First-principles data

Sc3Zr in P-6m2, (11-20) surface, 9.8 Å film by r²SCAN+SOC -> D(E) averaged from about 0.2 eV below to about 0.2 eV above EF 1.630 states/eV per atom